Calculated properties

Formula	Case	Theory	Remark	Result
amorphous SiO<sub>2</sub> surface bearing 4.1 OH groups per nm²	HfCl4 adsorbed on a full inhibitor layer of butyl(dimethylamino)dimethylsilane (bound by SiMe2(nBu)(NMe2) + H* → SiC6H15* + C2H7N; 2.1 per nm²), less one molecule per cell,, supercell area 1.45 nm², p<sub>gas</sub> = 10 Pa	transition-state theory on rev-vdW-DF2//r²SCAN+rVV10	not checked against measurements; one patch of a glass that a learned potential made; the slab has a lower form; with estimated vibrations	log10(equilibrium coverage) of the molecularly adsorbed species at 250 °C, as a fraction of sites and with reactions neglected -6.2
Cu<sub>2</sub>O(100) slab with 5.6 bridge-bonded OH per nm² (native Cu oxide model)	bis(cyclopentadienyl)dimethylhafnium adsorbed, supercell area 1.43 nm², p<sub>gas</sub> = 10 Pa	transition-state theory on rev-vdW-DF2//r²SCAN+rVV10	not checked against measurements	log10(equilibrium coverage) of the molecularly adsorbed species at 250 °C, as a fraction of sites and with reactions neglected -7.2
β-Si3N4(0001) with 6.0 OH and 6.0 NH per nm², carrying the product of O-H* + Ru(tmm)(CO)3 → O-Ru(CO)3(tmm·H)*	H2 adsorbed, supercell area 1.50 nm², p<sub>gas</sub> = 10 Pa	transition-state theory on rev-vdW-DF2//r²SCAN+rVV10	not checked against measurements; the slab has a lower form	log10(equilibrium coverage) of the molecularly adsorbed species at 250 °C, as a fraction of sites and with reactions neglected -7.7
bare Cu(100) surface	(dimethylamino)trimethylsilane adsorbed, supercell area 1.01 nm², p<sub>gas</sub> = 10 Pa	transition-state theory on rev-vdW-DF2//r²SCAN+rVV10	this method missed its lab check on desorption	log10(equilibrium coverage) of the molecularly adsorbed species at 250 °C, as a fraction of sites and with reactions neglected -6.9
amorphous Al<sub>2</sub>O<sub>3</sub> surface bearing 7.2 OH groups per nm²	MoO2Cl2 adsorbed on a full inhibitor layer of dichlorodimethylsilane (bound by SiMe2Cl2 + H* → SiC2H6Cl* + HCl; 3.6 per nm²), supercell area 1.11 nm², p<sub>gas</sub> = 10 Pa	transition-state theory on optB88-vdW//r²SCAN+rVV10	not checked against measurements; one patch of a glass that a learned potential made; the slab has a lower form; with estimated vibrations	log10(equilibrium coverage) of the molecularly adsorbed species at 400 °C, as a fraction of sites and with reactions neglected -9.3
bare Mo(110) surface	tricarbonyl(trimethylenemethane)ruthenium adsorbed on a full inhibitor layer of (dimethylamino)trimethylsilane (bound by SiMe3(NMe2) → SiC5H14N* + ½ H2; 2.0 per nm²), less one molecule per cell,, supercell area 1.54 nm², p<sub>gas</sub> = 10 Pa	transition-state theory on optB88-vdW//r²SCAN+rVV10	not checked against measurements; the adsorbed molecule has taken so much charge that it has all but reacted; with estimated vibrations	log10(equilibrium coverage) of the molecularly adsorbed species at 250 °C, as a fraction of sites and with reactions neglected 0.0
bare W(110) surface	MoO2Cl2 adsorbed on a full inhibitor layer of aniline (bound by aniline → C6H6N* + ½ H2; 2.0 per nm²), less one molecule per cell,, supercell area 1.48 nm², p<sub>gas</sub> = 10 Pa	transition-state theory on r²SCAN+rVV10	not checked against measurements; with estimated vibrations	log10(equilibrium coverage) of the molecularly adsorbed species at 400 °C, as a fraction of sites and with reactions neglected 0.0
amorphous HfO2 with 6.7 OH per nm²	tetrakis(tert-butoxo)hafnium adsorbed on a full inhibitor layer of butanethiol (bound by BuSH + OH* → C4H9S* + H2O; 3.3 per nm²), 1.19 nm² cell, gas at 10 Pa	transition-state theory on r²SCAN+rVV10	not checked against measurements; crowded by its periodic images; one patch of a glass that a learned potential made; with estimated vibrations	log10(equilibrium coverage) of the molecularly adsorbed species at 250 °C, as a fraction of sites and with reactions neglected -7.7
clean TiN(100) surface	tricarbonyl(trimethylenemethane)ruthenium adsorbed on a full inhibitor layer of butyltrihydroxysilane (bound by Si(nBu)(OH)3 → SiC4H11O3* + ½ H2; 5.6 per nm²), less one molecule per cell,, supercell area 1.78 nm², p<sub>gas</sub> = 10 Pa	transition-state theory on r²SCAN+rVV10	not checked against measurements; with estimated vibrations	log10(equilibrium coverage) of the molecularly adsorbed species at 250 °C, as a fraction of sites and with reactions neglected -8.1
clean silicon (100) surface with p(2×2) ordering of buckled dimers	SiCl4 adsorbed, supercell area 1.18 nm², p<sub>gas</sub> = 10 Pa	transition-state theory on optB88-vdW//r²SCAN+rVV10	not checked against measurements	log10(equilibrium coverage) of the molecularly adsorbed species at 250 °C, as a fraction of sites and with reactions neglected -7.2
bare Ru(0001) surface	RuO4 adsorbed on a full inhibitor layer of ethanethiol (bound by EtSH → C2H5S* + ½ H2; 6.3 per nm²), less one molecule per cell,, supercell area 1.57 nm², p<sub>gas</sub> = 10 Pa	transition-state theory on r²SCAN+rVV10	not checked against measurements; the inhibitors move aside, over an unknown barrier; with estimated vibrations	log10(equilibrium coverage) of the molecularly adsorbed species at 250 °C, as a fraction of sites and with reactions neglected 0.0
amorphous TiO<sub>2</sub> surface bearing 4.1 OH groups per nm²	tricarbonyl(trimethylenemethane)ruthenium adsorbed, supercell area 1.46 nm², p<sub>gas</sub> = 10 Pa	transition-state theory on r²SCAN+rVV10	not checked against measurements; one patch of a glass that a learned potential made	log10(equilibrium coverage) of the molecularly adsorbed species at 250 °C, as a fraction of sites and with reactions neglected -6.0
hydroxylated m-ZrO<sub>2</sub>(-111) surface (4.5 bridging OH/nm²)	tetrakis(dimethylamido)hafnium adsorbed on a full inhibitor layer of ethanol (bound by EtOH + OH* → C2H5O* + H2O; 4.5 per nm²), less one molecule per cell,, supercell area 1.33 nm², p<sub>gas</sub> = 10 Pa	transition-state theory on rev-vdW-DF2//r²SCAN+rVV10	not checked against measurements; with estimated vibrations	log10(equilibrium coverage) of the molecularly adsorbed species at 250 °C, as a fraction of sites and with reactions neglected -11.2
amorphous Ta<sub>2</sub>O<sub>5</sub> surface bearing 4.7 OH groups per nm²	bis(ethylcyclopentadienyl)ruthenium adsorbed on a full inhibitor layer of (dimethylamino)trimethylsilane (bound by SiMe3(NMe2) + H* → SiC3H9* + C2H7N; 3.9 per nm²), less one molecule per cell,, supercell area 1.27 nm², p<sub>gas</sub> = 10 Pa	transition-state theory on ωB97M-V//r²SCAN+rVV10	not checked against measurements; crowded by its periodic images; one patch of a glass that a learned potential made; the slab has a lower form; with estimated vibrations	log10(equilibrium coverage) of the molecularly adsorbed species at 250 °C, as a fraction of sites and with reactions neglected -7.4
a-MoO<sub>3</sub> with 4.1 OH/nm² (Mo native oxide model)	HfI4 adsorbed, supercell area 1.46 nm², p<sub>gas</sub> = 10 Pa	transition-state theory on r²SCAN+rVV10	not checked against measurements; includes a rearrangement of the surface; one patch of a glass that a learned potential made	log10(equilibrium coverage) of the molecularly adsorbed species at 250 °C, as a fraction of sites and with reactions neglected -0.3